1. H_i near the a-Al2O3/bixbyite In2O3(001) interface, 4.9 Å inside a-Al2O3 from interface 2, coordinated by 1 O (q = +1) or 2 Al (q = -1): r²SCAN (remark: one site in one model; the same calculation in HSE06 missed its lab check) effective electron correlation energy, U_eff, of the defect in charge state 0 -2.68 eV
2. N_O in amorphous In-Ga oxide (In:Ga = 1:1), on a threefold-coordinated O site with In neighbors at 2.05, 2.06 and 2.09 Å in the pristine host: r²SCAN (remark: a learned potential made the glass; not checked against measurements, and a related check on crystals missed; a single hole may be bound too weakly; one site in one model) effective U of the defect -0.03 eV
3. amorphous indium gallium zinc oxide (In:Ga:Zn = 10:1:1 in atomic ratio) with interstitial oxygen, site hosting a peroxo group at defect charge 0, one O having Zn and In neighbors at 2.10 and 2.28 Å respectively, its partner three In at 2.18, 2.19 and 2.37 Å: HSE (remark: a learned potential made the glass; not checked against measurements, and a related check on crystals missed; a single hole may be bound too weakly; one site in one model; includes a lasting rearrangement of the glass) effective U of the defect -0.85 eV
4. Si vacancy near the interface of pseudomorphic Si0.75Ge0.25 on Si(001), 2.0 Å deep on the Si side of interface 1, 4 Si bonds at the site: HISS (remark: one site in one model; a nearby site is lower; a lower state of another sort isn't counted; the same calculation in HSE06 missed its lab check) effective electron correlation energy, U_eff, of the defect in charge state +1 0.33 eV, effective electron correlation energy, U_eff, of the defect in charge state 0 0.42 eV, effective electron correlation energy, U_eff, of the defect in charge state -1 0.33 eV
5. self-trapped holes (a peroxide at charge +2) in amorphous In-Ga oxide (In:Ga = 3:1), on atoms within a few Å of an O site at the top of the valence band, originally bonded to In at 2.01 Å, In at 2.09 Å, In at 2.11 Å: HSE (remark: a learned potential made the glass; not checked against measurements, and a related check on crystals missed; a single hole may be bound too weakly; one site in one model) effective U of the defect -0.74 eV
6. V_O near the a-HfO2/a-SiO2 interface, site in the amorphous SiO2 film, 3.1 Å off interface 1, CN = 2 (Si): r²SCAN (remark: one site in one model; the same calculation in HSE06 missed its lab check) effective electron correlation energy, U_eff, of the defect in charge state +1 -0.87 eV, effective electron correlation energy, U_eff, of the defect in charge state 0 2.68 eV, effective electron correlation energy, U_eff, of the defect in charge state -1 0.63 eV
7. an O vacancy near the interface of HfO2/SiO2 on Si0.75Ge0.25(001) strained to Si, 2.2 Å into the amorphous SiO2 from interface 1, the upper (001) face of Si0.75Ge0.25 against SiO2, at a site bonded to 2 Si: HISS (remark: one site in one model; not converged with the cell's size; the same calculation in HSE06 missed its lab check) effective electron correlation energy, U_eff, of the defect in charge state +1 -0.05 eV
8. a Ga vacancy near the interface of Al2O3 on GaN(0001), 6.1 Å into the GaN from interface 1, the Ga face, (0001), of GaN against Al2O3, at a site bonded to 4 N: HSE (remark: one site in one model; this method missed its lab check) effective electron correlation energy, U_eff, of the defect in charge state -1 0.41 eV
9. single N-for-O substitution in an amorphous oxide with cation composition In:Ga:Zn = 5:1:3, where the host O atom was bonded to Zn at 2.15 Å and to In at 2.07, 2.23 and 2.34 Å: HISS (remark: a learned potential made the glass; not checked against measurements, and a related check on crystals missed; a single hole may be bound too weakly; one site in one model; may include the glass's own relaxation) effective U of the defect 0.93 eV
10. N_O in amorphous Ga-Zn oxide (Ga:Zn = 1:2), O site, originally CN = 3 with r(O–Ga) = 1.83, 1.85 Å and r(O–Zn) = 1.99 Å: HSE06 (relaxed in HSE06) (remark: a learned potential made the glass; not checked against measurements, and a related check on crystals missed; one site in one model) effective U of the defect 0.08 eV
11. interstitial O in amorphous InGaZnO4, at a site where it rests at charge 0 as a peroxide ion, with O bonded to Zn at 1.95 Å, Zn at 2.06 Å, and O bonded to Ga at 1.90 Å, In at 2.32 Å: HSE06 (relaxed in HSE06) (remark: a learned potential made the glass; not checked against measurements, and a related check on crystals missed; one site in one model) effective U of the defect -1.61 eV
12. unsaturated bond on a Ge atom bonded to three other Ge atoms, close to the interface of HfO2 on Ge(001), 0.4 Å deep in Ge, interface 1, top HfO2/Ge(001) interface: HISS (remark: one site in one model; a nearby site is lower; a lower state of another sort isn't counted; the same calculation in HSE06 failed its lab check on Si and SiC) effective electron correlation energy, U_eff, of the defect in charge state 0 0.45 eV
13. N_O in amorphous In-Zn oxide (In:Zn = 5:1), O site, originally CN = 3 with r(O–Zn) = 1.87, 1.91 Å and r(O–In) = 2.03 Å: DD-PBE0 (remark: a learned potential made the glass; not checked against measurements, and a related check on crystals missed; a single hole may be bound too weakly; one site in one model) effective U of the defect 0.20 eV
14. N vacancy near the interface of pseudomorphic Al0.25Ga0.75N on GaN(0001), 1.6 Å into the Al0.25Ga0.75N from interface 2, the N face, (000-1), of GaN against Al0.25Ga0.75N, at a site bonded to 1 Al + 3 Ga: r²SCAN (remark: one site in one model; the same calculation in HSE06 missed its lab check) effective electron correlation energy, U_eff, of the defect in charge state +2 -0.03 eV, effective electron correlation energy, U_eff, of the defect in charge state +1 2.60 eV, effective electron correlation energy, U_eff, of the defect in charge state 0 0.25 eV
15. single N-for-O substitution in an amorphous oxide with cation composition In:Ga:Zn = 5:1:6, O site originally coordinated by Ga (1.82 Å) and two In (2.15 and 2.16 Å): r²SCAN (remark: a learned potential made the glass; not checked against measurements, and a related check on crystals missed; a single hole may be bound too weakly; one site in one model; may include the glass's own relaxation) effective U of the defect 0.17 eV
16. near-interface Si vacancy in SiO2/Si0.75Ge0.25(001) with the Si0.75Ge0.25 strained to match Si, 8.9 Å from interface 2 on the Si0.75Ge0.25 side, at a site with 1 Ge and 3 Si nearest neighbours: r²SCAN (remark: one site in one model; a nearby site is lower; a lower state of another sort isn't counted; not converged with the cell's size; the same calculation in HSE06 missed its lab check) effective electron correlation energy, U_eff, of the defect in charge state 0 0.34 eV, effective electron correlation energy, U_eff, of the defect in charge state -1 0.17 eV, effective electron correlation energy, U_eff, of the defect in charge state -2 0.78 eV
17. N_O in a-Ga2O3, on a threefold-coordinated O site with Ga neighbors at 1.85, 1.85 and 1.96 Å in the pristine host: HSE (remark: a learned potential made the glass; not checked against measurements, and a related check on crystals missed; a single hole may be bound too weakly; one site in one model) effective U of the defect 0.30 eV
18. N on O's site in amorphous In-Ga-Zn oxide (In:Ga:Zn = 1:1:2), at an O site originally bonded to Ga at 1.92 Å, Zn at 1.94 Å, Zn at 2.03 Å, In at 2.20 Å: HSE06 (relaxed in HSE06) (remark: a learned potential made the glass; not checked against measurements, and a related check on crystals missed; one site in one model) effective U of the defect -0.11 eV
19. V_O near the a-HfO2/a-InGaZn4O7 interface, 0.9 Å from interface 2 in a-InGaZn4O7, coordinated by 1 Hf, 1 In and 2 Zn: HISS (remark: one site in one model; a nearby site is lower; a lower state of another sort isn't counted; not converged with the cell's size; a lower structure may be missing; the same calculation in HSE06 missed its lab check) effective electron correlation energy, U_eff, of the defect in charge state +1 0.14 eV
20. interstitial O2 in an amorphous In–Ga–Zn oxide with atomic ratio In:Ga:Zn = 1:3:6, void-adjacent site, q = 0 geometry: triplet O2, d(O–Zn) = 2.43 Å, no metal bond on the second O: r²SCAN (remark: a learned potential made the glass; not checked against measurements, and a related check on crystals missed; one site in one model) effective U of the defect 0.60 eV
21. interstitial C near the interface of SiO2 on 4H-SiC(11-20), 0.9 Å into the 4H-SiC from interface 1, bonded to 1 C + 2 Si at charge +2, bonded to 1 C + 3 Si at charge -2: TASK (remark: one site in one model; a lower state of another sort isn't counted; the defect moves or rebonds away from this site; the same calculation in HSE06 missed its lab check) effective electron correlation energy, U_eff, of the defect in charge state +1 0.87 eV, effective electron correlation energy, U_eff, of the defect in charge state 0 2.72 eV
22. vacant S site near the amorphous Al2O3/monolayer MoS2 interface, 1.5 Å from interface 2 on the monolayer MoS2 side, 3-fold Mo-coordinated site: r²SCAN+rVV10 (remark: one site in one model; a nearby site is lower; a lower state of another sort isn't counted; a broken-symmetry spin state; the same calculation in HSE06 missed its lab check) effective electron correlation energy, U_eff, of the defect in charge state -1 0.60 eV
23. H_i at the Si3N4/Al0.25Ga0.75N interface for both polarities of Al0.25Ga0.75N, N-face (000-1) Al0.25Ga0.75N against Si3N4, interface 2, 5.8 Å into the Al0.25Ga0.75N, neighbours 1 N (charge +1) or 3 Al (charge -1): HSE (remark: one site in one model; the H stays a proton, with its electrons on the stack's own atoms; its depth differs with its charge; this method missed its lab check) effective electron correlation energy, U_eff, of the defect in charge state 0 -2.80 eV
24. interstitial H in the Si3N4/Si(001) interface region, interface 1, 2.1 Å deep in Si, 1 bonded Si neighbours when charged +1, 1 when charged -1: HISS (remark: one site in one model; its depth differs with its charge; the same calculation in HSE06 missed its lab check) effective electron correlation energy, U_eff, of the defect in charge state 0 0.88 eV